First-principles data

| crystal | symmetry | case | theory | result |
|---|---|---|---|---|
| Mo2La2C3(010) slab | C2/m | 6.9 Å film | PBEsol | DOS within ~0.2 eV of E_F 0.637 states/eV per atom |
| TiZrTe3(010) slab | P2_1/m | 5.7 Å film | PBEsol | DOS within ~0.2 eV of E_F 0.739 states/eV per atom |
| PtIrBa6(11-20) slab | R-3 | 11.4 Å film | r²SCAN | DOS within ~0.2 eV of E_F 0.946 states/eV per atom |
| TiAgAl2 | P4mm | - | MS-B86bl | DOS within ~0.2 eV of E_F 0.519 states/eV per atom; average v_F 4.091 10⁵ m/s |
| SnCuDy(11-20) slab | P6_3mc | 4.5 Å film | PBEsol | DOS within ~0.2 eV of E_F 2.995 states/eV per atom; spin polarization near the Fermi level -77.97 %; largest local spin magnetic moment μ_spin 4.612 Bohr magnetons |
| AuV4C2S(11-20) slab | P-6m2 | 4.5 Å film | r²SCAN+D3(BJ)-ATM | DOS within ~0.2 eV of E_F 0.740 states/eV per atom |
| SrMgAg2Ga2 | P-3m1 | (10-10) surface, 11.6 Å film | PBEsol | DOS within ~0.2 eV of E_F 0.534 states/eV per atom |
| NiMgP(100) slab | P4/nmm | 5.6 Å film | HSE06 | DOS within ~0.2 eV of E_F 0.330 states/eV per atom |